Simulation summary

When the fcc Rh(111) / L10 TiAl(101) junction (listed from the bottom up, matched at 13:6 surface cells, strained by up to 1%, each crystal's close-packed rows turned from the last one's by 16°) is calculated with DFT-r2SCAN (remark: this method missed its lab check; an idealized interface), the Rh/TiAl work of adhesion, Rh lower and TiAl upper is 4.67 J/m². When (ethylcyclopentadienyl)(pyrrolyl)ruthenium adsorbed on a full inhibitor layer of (dimethylamino)trimethylsilane (bound by SiMe3(NMe2) → SiC5H14N* + ½ H2; 1.9 per nm²), less one molecule per cell, on bare Ru(0001) (1.57 nm² cell) is calculated with transition-state theory on rev-vdW-DF2//r2SCAN+rVV10 (remark: not checked against measurements; with estimated vibrations), the molecular desorption activation energy from the local Arrhenius slope at 250 °C is 2.03 eV, the log10 of the rate constant for non-dissociative desorption in s⁻¹ at 150 °C is -6.1, the log10 of the rate constant for non-dissociative desorption in s⁻¹ at 250 °C is -1.4 and the log10 of the rate constant for non-dissociative desorption in s⁻¹ at 350 °C is 1.7. We ran transition-state theory with Eckart tunneling on r2SCAN-D4//ωB97X-D3(BJ) on the gas-phase reaction Si(CH3)2(N(CH3)2)2 + B(OH)(OSiH3)2 → Si(CH3)2(N(CH3)2)(OB(OSiH3)2) + HN(CH3)2 (second reactant: a molecular model of boron's hydroxyl; surface modeled: silica) (remark: not checked against measurements; part of the path wasn't followed, so the barrier may be higher) and found that its log₁₀ of the second-order rate constant (cm³ molecule⁻¹ s⁻¹) in the infinite-pressure limit at 100 °C is -22.8, its log₁₀ of the second-order rate constant (cm³ molecule⁻¹ s⁻¹) in the infinite-pressure limit at 200 °C is -21.5, its log₁₀ of the second-order rate constant (cm³ molecule⁻¹ s⁻¹) in the infinite-pressure limit at 300 °C is -20.6 and its log₁₀ of the second-order rate constant (cm³ molecule⁻¹ s⁻¹) in the infinite-pressure limit at 400 °C is -20.0. We ran transition-state theory on rev-vdW-DF2//r2SCAN+rVV10 on the reaction N-H* + MoCl5 → N-MoCl4* + HCl at a full inhibitor layer of benzotriazole (bound by benzotriazole + NH2* → C6H4N3* + NH3; 3.4 per nm²) on amorphous Si₃N₄ with 4.3×10¹⁴ cm⁻² NH₂ and 4.3×10¹⁴ cm⁻² NH (1.16 nm² cell, gas at 10 Pa) (remark: not checked against measurements; a higher saddle may lie on the way; an unconfirmed saddle; its edge-sharing tetrahedra may be unusually reactive; one patch of a glass that a learned potential made; other bonds change too; the by-product is still bonded; the slab has a lower form; with estimated vibrations) and found that its log10 of the net turnover frequency in s⁻¹ at 250 °C, neglecting competing reactions is -21.5, its log10 of the net turnover frequency in s⁻¹ at 400 °C, neglecting competing reactions is -17.1 and its log10 of the net turnover frequency in s⁻¹ at 550 °C, neglecting competing reactions is -14.4. When one Ga interstitial in carbon-doped oxide (SiCOH) with a methyl-to-Si ratio of 1/3 (mean over cells' lowest sites) is calculated with PBEsol on r2SCAN geometries (remark: not checked against measurements; the glass is a bond-switching model), the transition level ε(+1/0) measured from the VBM is 4.26 eV. We ran LAK + Landauer transport on the H-decorated Σ7(321)/[1̄11] STGB in bcc-Mo (interstitial, 2.69 solute atoms per nm²) (remark: the same calculation in r2SCAN missed its lab check on pure metals' clean boundaries; may not be converged) and found that its solute contribution to the specific grain boundary resistance is 0.004 fΩ m², its AR is 0.806 fΩ m², its electron reflection coefficient R (mean) is 48.0 % and its Landauer G/A is 0.5954 ×10¹⁵ S/m². We ran rev-vdW-DF2 on the reaction SiI4* → SiI3* + I* on Ni-terminated δ-Ni2Si(100) (axes b < a < c) (remark: the saddle has no imaginary mode on a rigid slab; the barrier may be too low, as DFT didn't follow the whole path; it probably has a faster way to split; the saddle is mainly another motion than the bond's breaking) and found that its d(Si–I) at the transition state for the bond being cleaved is 2.59 angstrom, its net Bader charge of the adsorbate at the transition state is -0.04 e and its ZPE difference between transition state and initial state is -0.01 eV. When vacancy-assisted diffusion of substitutional O on F sites in fluorite CaF₂ (path: the lowest for long-range travel, charge 0) is calculated with DFT-r2SCAN (remark: not checked against measurements), the ΔP_min, lowest principal value of the transition-state elastic dipole tensor less the orientational average of the ground-state one (P > 0 for expansion) is -4.6 eV, the intermediate principal value of the saddle-point elastic dipole tensor relative to the orientation-averaged ground state (positive = expansive) is 0.9 eV and the largest principal value of the saddle-point elastic dipole tensor relative to the orientationally averaged ground-state dipole tensor (positive for lattice expansion) is 4.7 eV. When interstitial Ar in monoclinic HfO2 (space group P21/c) is calculated with r2SCAN with HSE06 band edges (remark: the carriers may be the host's own; a lower state may be missing), the ZPL of the conduction-band-to-defect transition (initial charge state +2) is 3.96 eV, the Franck–Condon shift for electron capture at charge +2 is 3.37 eV, the average phonon energy for electron capture in charge state +2 is 53 meV, the S (Huang–Rhys, lower bound) for e⁻ capture at q = +2 is 63.8 and the classical electron capture barrier ΔEb (initial charge +2) is 0.03 eV. We ran TASK on r2SCAN geometries on InP (F-43m) with Si on 6.25% of the In sites (1.2×10²¹ cm⁻³) (periodic array of neutral dopants, at the undoped r2SCAN+rVV10 lattice, no spin-orbit coupling) (remark: the same calculation in HSE06 missed its lab check; the sampled k-points may miss some valleys) and found that its shift of the absorption edge to higher energy in the dopant-free host with the same number of extra electrons in jellium is 0.937 eV, its m*e,opt of the undoped host at matched carrier density with jellium compensation is 0.308 m_e and its unscreened ħω_p (undoped host, same electron count, jellium background) is 2.34 eV. When gaseous GeMe3(NEt2) (name: (diethylamino)trimethylgermane) is calculated with ωB97M-V//ωB97X-D3(BJ), the N 2p weight in the hole orbital created by vertical ionization is 70 %, the C 2p weight in the hole orbital created by vertical ionization is 16 %, the H 1s weight in the hole orbital created by vertical ionization is 8 % and the hole-orbital RMS radius (vertical ionisation) is 1.7 angstrom. We ran rev-vdW-DF2//r2SCAN+rVV10 on the reaction O-AlEt2* + H → O-AlEt(CH2CH2)* + H2 (hydrogen abstraction by a radical; following O-H* + AlEt3 → O-AlEt2* + C2H6; the grafted Al is bonded to one O and one OH of the surface) on (101) face of α-cristobalite (SiO₂) bearing 4.9 single silanols (≡Si–OH) per square nanometre (1.63 nm² cell) (remark: not checked against measurements) and found that its E(separated products) − E(separated reactants) is -0.44 eV, its net energy change for adsorption plus surface reaction, starting from separated reactants and excluding product desorption is -0.48 eV and its energy cost of releasing the product molecule from the surface into the gas phase is 0.05 eV.